At the r2SCAN+rVV10 on rev-vdW-DF2 geometries level, an ordered monolayer of the thiol C12H23F3S (R-SH → RS* + ½ H2, R = 12,12,12-trifluorododecyl) on pristine (111) facet of Al (remark: this kind of calculation missed its lab check) shows a grafting density σ with minimum energy per molecule (σ = 3.63, 4.15 or 4.84) of 3.63 molecules/nm².

According to optB88-vdW on rev-vdW-DF2 geometries, an ordered monolayer of the alkyne C20H38 (R-C≡CH → RCC* + ½ H2, R = octadecyl) on pristine (111) facet of Ir (remark: this kind of calculation missed its lab check) has a grafting density σ with minimum energy per molecule (σ = 3.93, 4.49 or 5.24) of 3.93 molecules/nm².

At the BEEF-vdW on rev-vdW-DF2 geometries level, an ordered monolayer of the sulfonic acid C6H6O3S (R-SO3H → RSO3* + ½ H2, R = phenyl) on pristine (111) facet of Rh (remark: this kind of calculation missed its lab check) shows a grafting density σ with minimum energy per molecule (σ = 3.22, 4.02 or 4.6) of 4.02 molecules/nm².

At the r2SCAN+rVV10 on rev-vdW-DF2 geometries level, an ordered monolayer of the sulfonic acid C8H18O3S (R-SO3H → RSO3* + H*, R = octyl, H* on a surface anion) on uncoated beta-Ga2O3(010) (remark: this kind of calculation missed its lab check) shows a grafting density σ with minimum energy per molecule (σ = 1.46, 2.91 or 4.37) of 1.46 molecules/nm².

At the BEEF-vdW on rev-vdW-DF2 geometries level, an ordered monolayer of the thiol C6H6S (R-SH → RS* + ½ H2, R = phenyl) on pristine (111) facet of Ni (remark: this kind of calculation missed its lab check; at one density or more, a ring has leant over, and binds through its carbons) shows a grafting density σ with minimum energy per molecule (σ = 3.21, 3.85 or 4.81) of 4.81 molecules/nm².

According to rev-vdW-DF2, an ordered monolayer of the alkyne C12H5F17 (R-C≡CH → RCC* + ½ H2, R = 1H,1H,2H,2H-perfluorodecyl) on pristine (111) facet of Pt (remark: this kind of calculation missed its lab check) has a grafting density σ with minimum energy per molecule (σ = 2.5, 3 or 3.75) of 2.50 molecules/nm².

According to BEEF-vdW on rev-vdW-DF2 geometries, an ordered monolayer of the phosphonic acid C11H23O3P (R-PO(OH)2 → RPO3H* + ½ H2, R = undec-10-enyl) on clean (110) facet of RuAl (remark: this kind of calculation missed its lab check; r2SCAN+rVV10's magnetism here may be an artefact) has a surface density that minimises the energy per molecule, of the two values 3.19 and 3.99 of 3.19 molecules/nm².